{"formula": "h-boron nitride", "case": "Sb dopant on a B site (Sb_{B})", "xc": "r2SCAN+rVV10 with HSE06 band edges", "zero-phonon line (ZPL) for hole capture at q = -2 [eV]": 4.77, "lattice reorganization energy λ (h⁺ capture, initial q = -2) [eV]": 1.14, "average phonon energy ⟨ħω⟩ for hole trapping at a defect of charge -2 [meV]": 70, "ΔEb (classical, nonradiative hole capture, q = -2) [eV]": 2.89, "free-to-bound emission linewidth at 300 K (hole capture in charge state -2) [eV]": 0.71}
{"formula": "cubic scandium(III) oxide", "case": "Zr dopant on a Sc site (Zr_{Sc}), lattice site of multiplicity 8 and Wyckoff letter a, bonded to 6 O, bond lengths averaging 2.12 Å", "xc": "r2SCAN with HSE06 band edges + a polaron self-interaction correction", "remark": "a charge may not be stable; this method missed its lab check on levels", "zero-phonon line (ZPL) for hole capture at q = 0 [eV]": 4.91, "lattice reorganization energy λ (h⁺ capture, initial q = 0) [eV]": 0.89, "average phonon energy ⟨ħω⟩ for hole trapping at a defect of charge 0 [meV]": 71, "lower bound on the electron–phonon coupling strength (Huang–Rhys S) for hole capture at defect charge 0": 12.6, "ΔEb (classical, nonradiative hole capture, q = 0) [eV]": 4.51, "free-to-bound emission linewidth at 300 K (hole capture in charge state 0) [eV]": 0.63}
{"formula": "sapphire (aluminium oxide)", "case": "N dopant on an O site (N_{O})", "xc": "r2SCAN with HSE06 band edges", "remark": "this method missed its lab check on levels", "zero-phonon transition energy for electron capture by the q = 0 defect [eV]": 4.96, "Franck-Condon shift dFC for capture of an electron by a center of charge 0 [eV]": 1.37, "mean phonon energy ħω for electron capture at q = 0 [meV]": 82, "lower bound on the HR factor for electron capture at charge 0": 16.8, "configuration-coordinate crossing-point barrier for electron capture by the 0 charge state [eV]": 2.34, "free-to-bound emission linewidth at 300 K (electron capture in charge state 0) [eV]": 0.82}
{"formula": "diamond (carbon)", "case": "Cr in an interstitial position (Cr_{i})", "xc": "HSE06", "remark": "a lower state may be missing; this method missed its lab check on levels", "zero-phonon line (ZPL) for hole capture at q = -1 [eV]": 3.76, "lattice reorganization energy λ (h⁺ capture, initial q = -1) [eV]": 0.15, "average phonon energy ⟨ħω⟩ for hole trapping at a defect of charge -1 [meV]": 112, "lower bound on the electron–phonon coupling strength (Huang–Rhys S) for hole capture at defect charge -1": 1.3, "ΔEb (classical, nonradiative hole capture, q = -1) [eV]": 22.34, "emission peak energy for radiative hole capture in charge state -1 [eV]": 3.61}
{"formula": "Pb2ZrTiO6 (lead zirconate titanate 50/50)", "sg": "R3m", "case": "Mo dopant on a Zr site (Mo_{Zr})", "xc": "DD-RSH-CAM", "zero-phonon line (ZPL) for hole capture at q = +1 [eV]": 2.36, "lattice reorganization energy λ (h⁺ capture, initial q = +1) [eV]": 1.30, "average phonon energy ⟨ħω⟩ for hole trapping at a defect of charge +1 [meV]": 71, "ΔEb (classical, nonradiative hole capture, q = +1) [eV]": 0.22, "emission peak energy for radiative hole capture in charge state +1 [eV]": 1.06, "free-to-bound emission linewidth at 300 K (hole capture in charge state +1) [eV]": 0.76}
{"formula": "zinc blende boron monoarsenide", "case": "H dopant on an As site (H_{As})", "xc": "DD-RSH-CAM", "zero-phonon line (ZPL) for hole capture at q = -1 [eV]": 1.10, "lattice reorganization energy λ (h⁺ capture, initial q = -1) [eV]": 0.11, "average phonon energy ⟨ħω⟩ for hole trapping at a defect of charge -1 [meV]": 63, "lower bound on the electron–phonon coupling strength (Huang–Rhys S) for hole capture at defect charge -1": 1.8, "ΔEb (classical, nonradiative hole capture, q = -1) [eV]": 2.15, "emission peak energy for radiative hole capture in charge state -1 [eV]": 0.99}
{"formula": "ZnInGaO4 (IGZO)", "sg": "R3m", "case": "Cd dopant on a Ga site (Cd_{Ga})", "xc": "HSE06", "remark": "not checked against measurements", "zero-phonon transition energy for electron capture by the q = 0 defect [eV]": 2.20, "Franck-Condon shift dFC for capture of an electron by a center of charge 0 [eV]": 0.69, "mean phonon energy ħω for electron capture at q = 0 [meV]": 62, "lower bound on the HR factor for electron capture at charge 0": 11.2, "configuration-coordinate crossing-point barrier for electron capture by the 0 charge state [eV]": 0.82, "PL peak position for radiative electron capture by the 0 charge state [eV]": 1.51}
{"formula": "zinc blende boron monophosphide", "case": "Zr dopant on a B site (Zr_{B})", "xc": "r2SCAN with HSE06 band edges", "remark": "this method missed its lab check on levels", "zero-phonon line (ZPL) for hole capture at q = 0 [eV]": 1.72}